vacuum-separated HfO₂ (112) slab containing 8 cation planes and constructed from the tetragonal structure (space group P42/nmc), indexed with a = 3.6 Å, b = 3.6 Å, c = 5.2 Å, 1 × (O → NH) per 36 Å² on each surface | HSE06 on r2SCAN+rVV10 geometries (remark: not checked against measurements; it may have no barrier to the lower form; only metastable) | γ_surf (mean of both faces, relative to the crystal and free NH3 and H2O at 0 K) 2.03 J/m2 | energy above the monoclinic bulk (space group P21/c), with NH₃ and H₂O referenced to the free molecules at 0 K 730.0 meV per cation | reaction energy relative to the bare film per O replaced by NH, with NH₃ consumed and H₂O released (negative if favorable) 0.773 eV
free-standing (011) slab of polar orthorhombic (Pca21) ZrO₂ with 6 cation layers, polar axis along c, 3 H₂O adsorbed on each surface and 1 H⁺ transferred from the positive to the negative surface per 38 Å² cell | HSE06 on r2SCAN+rVV10 geometries (remark: not checked against measurements) | γ_surf (mean of both faces, relative to the crystal and free H2O at 0 K) -0.03 J/m2 | ΔE vs. bulk m-phase (P21/c) and free H₂O at 0 K 49.6 meV per cation | energy of the parent bulk crystal relative to the bulk monoclinic (P21/c) phase 62.7 meV per cation